Task: estimate the DFT (PBE) result for wurtzite cadmium monosulfide (P63mc) (-0.8% biaxial strain in the (0001) plane).
Answer: total energy per atom referenced to zero strain 1.200 meV atom⁻¹ and mean in-plane stress σ∥ (positive = tensile) -0.740 GPa